Calculated properties

1. europium diiodide (EuI₂) in Pnma: r2SCAN+rVV10 hole mass along the b-axis 46 mₑ